First-principles data

CuNa4O3 [Cc]; r²SCAN+U; mean free path at which the normalized cumulative κph reaches 0.5 at 300 K in r²SCAN+U BTE calculations: 1.4 nm; four-phonon scattering fraction for heat-carrying modes at 300 K from the Boltzmann transport equation with r2SCAN+U: 29.4 %
ilmenite nickel titanium oxide; r²SCAN+U; mean free path at which the normalized cumulative κph reaches 0.5 at 300 K in r²SCAN+U BTE calculations: 65.8 nm; four-phonon scattering fraction for heat-carrying modes at 300 K from the Boltzmann transport equation with r2SCAN+U: 4.0 %
monoclinic gadolinium molybdate; r²SCAN+U; mean free path at which the normalized cumulative κph reaches 0.5 at 300 K in r²SCAN+U BTE calculations: 4.3 nm; four-phonon scattering fraction for heat-carrying modes at 300 K from the Boltzmann transport equation with r2SCAN+U: 19.0 %; enhancement of lattice thermal conductivity by isotopic purification at 300 K (r2SCAN+U): 0.4 %
W2CuGdO8 [P-1]; r²SCAN+U; mean free path at which the normalized cumulative κph reaches 0.5 at 300 K in r²SCAN+U BTE calculations: 5.6 nm; four-phonon scattering fraction for heat-carrying modes at 300 K from the Boltzmann transport equation with r2SCAN+U: 17.1 %
V3MgO8 [P21/c]; r²SCAN+U; mean free path at which the normalized cumulative κph reaches 0.5 at 300 K in r²SCAN+U BTE calculations: 14.2 nm; four-phonon scattering fraction for heat-carrying modes at 300 K from the Boltzmann transport equation with r2SCAN+U: 20.5 %
Fe2Cu3CaSb2O12 [Pn-3]; r²SCAN+U; mean free path at which the normalized cumulative κph reaches 0.5 at 300 K in r²SCAN+U BTE calculations: 64.0 nm; four-phonon scattering fraction for heat-carrying modes at 300 K from the Boltzmann transport equation with r2SCAN+U: 5.7 %
V3Li4OF11 [P1]; r²SCAN+U; mean free path at which the normalized cumulative κph reaches 0.5 at 300 K in r²SCAN+U BTE calculations: 13.3 nm; four-phonon scattering fraction for heat-carrying modes at 300 K from the Boltzmann transport equation with r2SCAN+U: 15.6 %
MnBa2O3 [C2/c]; r²SCAN+U; mean free path at which the normalized cumulative κph reaches 0.5 at 300 K in r²SCAN+U BTE calculations: 29.7 nm; four-phonon scattering fraction for heat-carrying modes at 300 K from the Boltzmann transport equation with r2SCAN+U: 7.0 %
distorted infinite-layer FeCaO2; r²SCAN+U; mean free path at which the normalized cumulative κph reaches 0.5 at 300 K in r²SCAN+U BTE calculations: 26.3 nm; four-phonon scattering fraction for heat-carrying modes at 300 K from the Boltzmann transport equation with r2SCAN+U: 5.3 %
nickel(II) pyrovanadate [P21/c]; r²SCAN+U; mean free path at which the normalized cumulative κph reaches 0.5 at 300 K in r²SCAN+U BTE calculations: 71.0 nm; four-phonon scattering fraction for heat-carrying modes at 300 K from the Boltzmann transport equation with r2SCAN+U: 3.3 %
CaVO2 [R-3m]; r²SCAN+U; mean free path at which the normalized cumulative κph reaches 0.5 at 300 K in r²SCAN+U BTE calculations: 50.5 nm; r2SCAN+U four-phonon scattering fraction for heat-carrying modes at 300 K: 5.33 %
columbite-type nickel(II) niobate; r²SCAN+U; mean free path at which the normalized cumulative κph reaches 0.5 at 300 K in r²SCAN+U BTE calculations: 39.1 nm; four-phonon scattering fraction for heat-carrying modes at 300 K from the Boltzmann transport equation with r2SCAN+U: 3.0 %
Mn5O8 [C2/m]; r²SCAN+U; mean free path at which the normalized cumulative κph reaches 0.5 at 300 K in r²SCAN+U BTE calculations: 50.8 nm; four-phonon scattering fraction for heat-carrying modes at 300 K from the Boltzmann transport equation with r2SCAN+U: 5.0 %
V3GaO8 [Cm]; r²SCAN+U; mean free path at which the normalized cumulative κph reaches 0.5 at 300 K in r²SCAN+U BTE calculations: 11.4 nm; four-phonon scattering fraction for heat-carrying modes at 300 K from the Boltzmann transport equation with r2SCAN+U: 12.2 %
SnMnZnO4 [P4122]; r²SCAN+U; mean free path at which the normalized cumulative κph reaches 0.5 at 300 K in r²SCAN+U BTE calculations: 111.4 nm; four-phonon scattering fraction for heat-carrying modes at 300 K from the Boltzmann transport equation with r2SCAN+U: 6.8 %
BaMn2O9P2 [C2]; r²SCAN+U; mean free path at which the normalized cumulative κph reaches 0.5 at 300 K in r²SCAN+U BTE calculations: 13.5 nm; four-phonon scattering fraction for heat-carrying modes at 300 K from the Boltzmann transport equation with r2SCAN+U: 14.4 %
CrAuO4 [P-1]; r²SCAN+U; mean free path at which the normalized cumulative κph reaches 0.5 at 300 K in r²SCAN+U BTE calculations: 62.8 nm; four-phonon scattering fraction for heat-carrying modes at 300 K from the Boltzmann transport equation with r2SCAN+U: 4.1 %
TiFe3Bi3BaO12 [R3]; r²SCAN+U; mean free path at which the normalized cumulative κph reaches 0.5 at 300 K in r²SCAN+U BTE calculations: 27.9 nm; four-phonon scattering fraction for heat-carrying modes at 300 K from the Boltzmann transport equation with r2SCAN+U: 24.7 %
NiCaSi2O6 clinopyroxene; r²SCAN+U; mean free path at which the normalized cumulative κph reaches 0.5 at 300 K in r²SCAN+U BTE calculations: 26.5 nm; four-phonon scattering fraction for heat-carrying modes at 300 K from the Boltzmann transport equation with r2SCAN+U: 7.0 %